[HSE06 hybrid DFT] V3Mo5N8 (space group P2/m), neutral nitrogen-site vacancy (v_N) (site 2 of 4), periodic cell with 32 atoms: N(E) within ~0.4 eV of EF = 0.289 states/eV per atom
[PET-OMAD-S (machine-learned potential)] ordered AlP0.5Sb0.5 (space group Pmn21): formation energy per atom = -0.3 eV per atom
[r²SCAN+rVV10] Pd4NiAl5 (space group P4/mmm), iron incorporated on the aluminum sublattice (FeAl) (site 1 of 3), 1 out of 20 (remark: doubtful: it includes the strain energy of another functional's geometry): substitution energy = 1.6 eV
[HSE06 hybrid DFT] In2AlP3 (space group C2): computed largest energy gap near the Fermi level = 2.161 eV, computed gap between the highest occupied and lowest unoccupied levels = 2.161 eV
[DFT (PBEsol)] Hf2Zr3CrN6 (space group P-3m1), niobium incorporated on the zirconium sublattice (NbZr) (site 2 of 2), 1 out of 9: N(E) within ~0.4 eV of EF = 0.321 states/eV per atom, spin polarisation near the Fermi level = -11.24 %, cell spin magnetic moment = 5.422 μB, maximum local spin moment = 1.784 μB
[DFT (PBEsol)] Ag3TeSe4 (space group Pmn21) (remark: without LO-TO splitting): maximum zone-center phonon frequency (no LO-TO splitting) = 173 cm^-1
[PET-OMat-S (machine-learned potential)] YHf2Rh3 (space group P4/mmm): lowest Γ-point phonon frequency excluding acoustic modes (imaginary reported as negative) = 51.21 cm^-1
[WC] La3Zn2Sn2 (100) (space group Immm), 8.9-Å-thick slab (remark: doubtful: it includes the strain energy of another functional's geometry): specific surface energy = 1.2 J m⁻²
[HSE06 hybrid DFT] ordered Cd0.8Hg0.2S0.2Te0.8 (space group R3m), selenium incorporated on the sulfur sublattice (SeS), 1 out of 4: substitution energy = -0.2 eV
[r2SCAN meta-GGA] ordered Ga0.5Al0.5P0.25Sb0.75 (space group Cm): a-axis length = 7.318 Å, b-axis lattice constant = 4.227 Å, lattice constant c = 13.98 Å, theoretical density = 4.529 g/cc, average distance from each atom to its closest neighbor = 2.552 Å, mean nearest-neighbour (NN) distance of phosphorus for a coordination number of 4 = 2.494 Å
[vdW-DF2] Ru2NiCu5 (space group P3m1) (remark: doubtful: it includes the strain energy of another functional's geometry): formation energy per atom = 0.3 eV per atom
[HSE06 hybrid DFT] Al3B2P5 (space group R3m): computed largest energy gap near the Fermi level = 1.671 eV, computed gap between the highest occupied and lowest unoccupied levels = 1.671 eV
[DFT-LDA] In2Al4As3Sb3 (space group P1), phosphorus incorporated on the arsenic sublattice (PAs) (next to 3 Al and 1 In), 1 out of 6: computed gap between the highest occupied and lowest unoccupied levels = 0.199 eV, computed largest energy gap near the Fermi level = 0.209 eV
[r2SCAN meta-GGA] TiMoNi4Si9 (space group Cm), cobalt incorporated on the nickel sublattice (CoNi) (site 4 of 4), 1 out of 12: a-axis length = 6.537 Å, b-axis lattice constant = 3.774 Å, lattice constant c = 17.04 Å, mean dopant–neighbour distance over the 8 closest atoms = 2.311 Å, change in cell volume per atom = -0.263 %
[vdW-DF] RbKAgAs (space group P21/m): average electron effective mass = 0.30 m_e
[vdW-DF3-opt2] BaCa2Au2 (space group Cmc21): N(E) within ~0.4 eV of EF = 0.712 states/eV per atom